Q: What does HSEsol give for AgBaSn (P4/nmm)?
A: The average volume per atom is 30.6 Å3/atom.

Q: What does SevenNet-0 (machine-learned potential) give for CoHf2V3 (R-3m) (uniaxial [11-20] strain of -2%)?
A: The total energy per atom referenced to zero strain is 1.327 meV atom⁻¹ and the σ_uniaxial (tensile > 0) is -1.258 GPa.

Task: estimate the AM05 result for Mg3Pt2AuGa3 (P-62m).
Answer: theoretical E_g 0.00 eV

Q: What does r2SCAN give for TiWCu (P4/nmm) (+3.6% biaxial strain in the (110) plane, other dimensions held)?
A: The average nearest-neighbour interatomic distance is 2.658 Å, the shortest Ti nearest-neighbour distance is 2.674 Å and the longest Ti bond length in the first coordination shell is 2.839 Å.

Q: What does PET-OMAD-S (machine-learned potential) give for Ba2O6ScSn (Fm-3m)?
A: The bulk modulus is 133 GPa.

Task: estimate the r2SCAN result for In4N5Sc (I-4m2) (remark: without LO-TO splitting).
Answer: highest-frequency Γ mode without LO–TO splitting 627 cm-1

Q: What does MACE-MPA-0 (machine-learned potential) give for Ge2LaZn2 (C2/m) (remark: without LO-TO splitting)?
A: The highest-frequency Γ mode without LO–TO splitting is 189 cm-1.

Task: estimate the r2SCAN result for Li2SrCaSb2 (P-3m1).
Answer: average volume per atom 26.3 Å3/atom

Q: What does LDA give for Ca5MgSSe5 (Cm)?
A: The hole effective mass (harmonic mean over directions) is 0.377 m_0 and the mixing energy relative to Mg6SSe5 and Ca6SSe5 in the C2/m structure is 17.60 meV atom⁻¹.

Q: What does r2SCAN give for TiTa2Ru (I4/mmm)?
A: The lattice constant a is 4.438 Å, the c-axis lattice parameter is 13.30 Å, the ρ is 12.95 g/cm^3 and the average nearest-neighbour interatomic distance is 2.738 Å.

Q: What does PET-OMat-S (machine-learned potential) give for stannite Ag2GeSe4Zn?
A: The lowest zone-center optical phonon frequency (negative if imaginary) is 37.07 cm-1.

Task: estimate the rev-vdW-DF2 result for Hf3Sc5In (Imm2) (remark: doubtful: it includes the strain energy of another functional's geometry).
Answer: mixing energy relative to Sc8In and Hf8In in the I4/mmm structure 20.07 meV atom⁻¹

Task: estimate the MACE-MPA-0+D3(BJ) (machine-learned potential) result for SrVZnF6 (P312).
Answer: bulk modulus 72 GPa

Task: estimate the PET-OMAD-S (machine-learned potential) result for BaCaCu (I4mm).
Answer: Voigt–Reuss–Hill shear modulus 11.25 GPa, polycrystalline Young's modulus (Hill) 28.71 GPa, elastic stiffness constant C11 44.79 GPa, elastic stiffness constant C12 10.80 GPa, elastic stiffness constant C13 11.45 GPa and elastic stiffness constant C33 36.23 GPa

Q: What does optB88-vdW give for PtRu (P4/mmm)?
A: The density of states N(E) averaged over approximately E_F ± 0.2 eV is 1.454 states/eV per atom and the Fermi-surface average of v_F is 4.527 10⁵ m/s.

Task: estimate the HSE06 result for Ir4PdAuZn6 (I4/mmm).
Answer: average volume per atom 14.0 Å3/atom